First-principles data

According to r²SCAN, Hf$_{2}$TiNi$_{9}$ (P4/mmm, no. 123) has a L* of 84, a redness (a*) of 1, a CIE b* of 2 and a chroma in the CIE L*a*b* colour space of 3. According to r2SCAN+U+rVV10, Cs$_{2}$CoI$_{4}$ (Pnma, no. 62) has an electron effective mass m* of 41.00 m₀. According to r2SCAN+rVV10, BaAu$_{2}$SnS$_{4}$ (I222, no. 23) has a V/N of 25.9 Å³ per atom. According to r2SCAN+rVV10, Na$_{2}$SnBr$_{5}$ (Cmcm, no. 63) has a bare intraband plasma frequency ħω_p of 1.53 eV, a smallest principal value of unscreened ħω_p of 0.34 eV, a lowest plasmon excitation energy of 1.21 eV, an onset of interband transitions of 3.09 eV, a photon-energy span of the clear window above the plasmon of 1.88 eV and a solar-weighted absorptance of an optically thick sample of 85 %.